Simulation summary

crystal, space group, theory, result
Ba₃Fe₆O₆(AsO₃)₂(AsO₄)₂, P1̄, r²SCAN+U, "energy lowering from the trial's own spin structure to the most stable one found, whether collinear or non-collinear 38.7 meV per magnetic atom; stabilisation energy of non-collinear magnetic order at fixed crystal structure 0.0 meV per magnetic atom; stabilisation energy of non-collinear magnetic order with respect to the lowest-energy collinear order 0.0 meV per magnetic atom; E(lowest coplanar or collinear) − E(noncoplanar) 0.0 meV per magnetic atom; energy gain of the most stable spin configuration, collinear or otherwise, over ferromagnetic alignment 138 meV per magnetic atom; magnetisation with non-collinear order allowed 0.00 T"
Na₂FeI₄, Amm2, r²SCAN+U+rVV10, "energy lowering from the trial's own spin structure to the most stable one found, whether collinear or non-collinear 0.9 meV per magnetic atom; stabilisation energy of non-collinear magnetic order at fixed crystal structure 0.0 meV per magnetic atom; stabilisation energy of non-collinear magnetic order with respect to the lowest-energy collinear order 0.0 meV per magnetic atom; E(lowest coplanar or collinear) − E(noncoplanar) 0.0 meV per magnetic atom; energy gain of the most stable spin configuration, collinear or otherwise, over ferromagnetic alignment 15 meV per magnetic atom; magnetisation with non-collinear order allowed 0.00 T"
KFePdF6, I4/mmm, r²SCAN+U, "energy lowering from the trial's own spin structure to the most stable one found, whether collinear or non-collinear 0.0 meV per magnetic atom; stabilisation energy of non-collinear magnetic order at fixed crystal structure 0.0 meV per magnetic atom; stabilisation energy of non-collinear magnetic order with respect to the lowest-energy collinear order 0.0 meV per magnetic atom; E(lowest coplanar or collinear) − E(noncoplanar) 0.0 meV per magnetic atom; energy gain of the most stable spin configuration, collinear or otherwise, over ferromagnetic alignment 212 meV per magnetic atom; magnetisation with non-collinear order allowed 0.00 T"
Na₇TaMo₄Tc₃O₂₄, P1, r²SCAN+U, "energy lowering from the trial's own spin structure to the most stable one found, whether collinear or non-collinear 15.8 meV per magnetic atom; stabilisation energy of non-collinear magnetic order at fixed crystal structure 22.0 meV per magnetic atom; ∠(Si, Sj) for the closest spins that are neither parallel nor antiparallel 120 deg; stabilisation energy of non-collinear magnetic order with respect to the lowest-energy collinear order 15.8 meV per magnetic atom; E(lowest coplanar or collinear) − E(noncoplanar) 0.0 meV per magnetic atom; energy gain of the most stable spin configuration, collinear or otherwise, over ferromagnetic alignment 164 meV per magnetic atom"
MgFe₂O₄, R3̄m, r²SCAN, "energy lowering from the trial's own spin structure to the most stable one found, whether collinear or non-collinear 22.6 meV per magnetic atom; stabilisation energy of non-collinear magnetic order at fixed crystal structure 28.2 meV per magnetic atom; ∠(Si, Sj) for the closest spins that are neither parallel nor antiparallel 120 deg; stabilisation energy of non-collinear magnetic order with respect to the lowest-energy collinear order 22.6 meV per magnetic atom; E(lowest coplanar or collinear) − E(noncoplanar) 0.0 meV per magnetic atom; energy gain of the most stable spin configuration, collinear or otherwise, over ferromagnetic alignment 288 meV per magnetic atom"
Sr₂CuSbO₆, Fm3̄m, r²SCAN+U, "energy lowering from the trial's own spin structure to the most stable one found, whether collinear or non-collinear 3.3 meV per magnetic atom; stabilisation energy of non-collinear magnetic order at fixed crystal structure 0.0 meV per magnetic atom; stabilisation energy of non-collinear magnetic order with respect to the lowest-energy collinear order 0.0 meV per magnetic atom; E(lowest coplanar or collinear) − E(noncoplanar) 0.0 meV per magnetic atom; energy gain of the most stable spin configuration, collinear or otherwise, over ferromagnetic alignment 101 meV per magnetic atom; magnetisation with non-collinear order allowed 0.00 T"
MnC4N6, Pnnm, r²SCAN, "energy lowering from the trial's own spin structure to the most stable one found, whether collinear or non-collinear 0.0 meV per magnetic atom; stabilisation energy of non-collinear magnetic order at fixed crystal structure 0.0 meV per magnetic atom; stabilisation energy of non-collinear magnetic order with respect to the lowest-energy collinear order 0.0 meV per magnetic atom; E(lowest coplanar or collinear) − E(noncoplanar) 0.0 meV per magnetic atom; energy gain of the most stable spin configuration, collinear or otherwise, over ferromagnetic alignment 13 meV per magnetic atom; magnetisation with non-collinear order allowed 0.00 T"
Mg₉FeO₁₀(OH)₂, P3m1, r²SCAN+rVV10, "energy lowering from the trial's own spin structure to the most stable one found, whether collinear or non-collinear 6.6 meV per magnetic atom; stabilisation energy of non-collinear magnetic order at fixed crystal structure 10.2 meV per magnetic atom; ∠(Si, Sj) for the closest spins that are neither parallel nor antiparallel 120 deg; stabilisation energy of non-collinear magnetic order with respect to the lowest-energy collinear order 6.3 meV per magnetic atom; E(lowest coplanar or collinear) − E(noncoplanar) 0.0 meV per magnetic atom; energy gain of the most stable spin configuration, collinear or otherwise, over ferromagnetic alignment 208 meV per magnetic atom"
Mg₁₀MnBi₆Te₂, P3m1, r²SCAN+rVV10, "energy lowering from the trial's own spin structure to the most stable one found, whether collinear or non-collinear 0.0 meV per magnetic atom; stabilisation energy of non-collinear magnetic order at fixed crystal structure 0.0 meV per magnetic atom; stabilisation energy of non-collinear magnetic order with respect to the lowest-energy collinear order 0.0 meV per magnetic atom; E(lowest coplanar or collinear) − E(noncoplanar) 0.0 meV per magnetic atom; energy gain of the most stable spin configuration, collinear or otherwise, over ferromagnetic alignment 57 meV per magnetic atom; magnetisation with non-collinear order allowed 0.00 T"
CuFeRh₂O₅, P6̄m2, r²SCAN+U, "energy lowering from the trial's own spin structure to the most stable one found, whether collinear or non-collinear 19.4 meV per magnetic atom; stabilisation energy of non-collinear magnetic order at fixed crystal structure 24.0 meV per magnetic atom; ∠(Si, Sj) for the closest spins that are neither parallel nor antiparallel 120 deg; stabilisation energy of non-collinear magnetic order with respect to the lowest-energy collinear order 19.4 meV per magnetic atom; E(lowest coplanar or collinear) − E(noncoplanar) 0.0 meV per magnetic atom; magnetisation with non-collinear order allowed 0.00 T"
Li₄Mn₈Fe₃AlO₁₆, Pmmm, r²SCAN+U, "energy lowering from the trial's own spin structure to the most stable one found, whether collinear or non-collinear 0.0 meV per magnetic atom; stabilisation energy of non-collinear magnetic order at fixed crystal structure 0.0 meV per magnetic atom; stabilisation energy of non-collinear magnetic order with respect to the lowest-energy collinear order 0.0 meV per magnetic atom; E(lowest coplanar or collinear) − E(noncoplanar) 0.0 meV per magnetic atom; energy gain of the most stable spin configuration, collinear or otherwise, over ferromagnetic alignment 46 meV per magnetic atom; magnetisation with non-collinear order allowed 0.11 T"
Zn3Mn5O8, R-3m, r²SCAN+U, "energy lowering from the trial's own spin structure to the most stable one found, whether collinear or non-collinear 4.9 meV per magnetic atom; stabilisation energy of non-collinear magnetic order at fixed crystal structure 1.8 meV per magnetic atom; ∠(Si, Sj) for the closest spins that are neither parallel nor antiparallel 102 deg; stabilisation energy of non-collinear magnetic order with respect to the lowest-energy collinear order 0.5 meV per magnetic atom; E(lowest coplanar or collinear) − E(noncoplanar) 0.5 meV per magnetic atom; energy gain of the most stable spin configuration, collinear or otherwise, over ferromagnetic alignment 51 meV per magnetic atom"
Mo₂ReO₈, C2/m, r²SCAN+U, "energy lowering from the trial's own spin structure to the most stable one found, whether collinear or non-collinear 0.0 meV per magnetic atom; stabilisation energy of non-collinear magnetic order at fixed crystal structure 0.0 meV per magnetic atom; stabilisation energy of non-collinear magnetic order with respect to the lowest-energy collinear order 0.0 meV per magnetic atom; E(lowest coplanar or collinear) − E(noncoplanar) 0.0 meV per magnetic atom; magnetisation with non-collinear order allowed 0.00 T; net magnetisation per magnetic atom with non-collinear spins allowed 0.00 μB"